Computed values

Crystal & Space group & Case & Theory & Energy relative to the unstrained structure [meV per atom] & Shear stress [GPa] \\
\hline
RuCo$_{2}$Ni & Cm & +0.75% shear strain between [100] and [010] & PET-OMat-S (machine-learned potential) & 0.182 & 0.628 \\